Compound; Symmetry; Functional; Result
Na3CaMg5Al3P8; P1; the study of doping limits (r2SCAN, against HSE06's band edges); "VBM-referenced Fermi energy at the hole-doping limit 0.88 eV; n-type doping limit below the CBM 0.60 eV; lower of the n-type and p-type doping limits 0.60 eV"
MgGaAlTe4; I-4; the study of doping limits (r2SCAN+rVV10, against HSE06's band edges); "VBM-referenced Fermi energy at the hole-doping limit 0.74 eV; n-type doping limit below the CBM 0.67 eV; lower of the n-type and p-type doping limits 0.67 eV"
SnC2N4; Pbcn; the study of doping limits (r2SCAN+rVV10, against HSE06's band edges); VBM-referenced Fermi energy at the hole-doping limit 1.52 eV
tetragonal TlInSe2; I4/mcm; the study of doping limits (r2SCAN, against HSE06's band edges); "VBM-referenced Fermi energy at the hole-doping limit -0.46 eV; n-type doping limit below the CBM -0.09 eV"
zinc blende CdSe; F-43m; the study of doping limits (r2SCAN, against HSE06's band edges); "VBM-referenced Fermi energy at the hole-doping limit -0.16 eV; n-type doping limit below the CBM -1.00 eV"
Wadsley–Roth Nb9O25P; I-4; the study of doping limits (r2SCAN, against HSE06's band edges); "VBM-referenced Fermi energy at the hole-doping limit 1.82 eV; n-type doping limit below the CBM -0.49 eV"
W5Na4S20; P1; the study of doping limits (r2SCAN+rVV10, against HSE06's band edges); "VBM-referenced Fermi energy at the hole-doping limit 0.84 eV; n-type doping limit below the CBM 0.83 eV; lower of the n-type and p-type doping limits 0.83 eV"
chalcopyrite CdGeAs2; -; the study of doping limits (r2SCAN+rVV10, against HSE06's band edges); "VBM-referenced Fermi energy at the hole-doping limit -0.31 eV; n-type doping limit below the CBM -0.50 eV"